Calculated properties

Compound	Symmetry	Method	Cell volume per atom [Å³ per atom]
YFe2B6	Immm	r2SCAN	9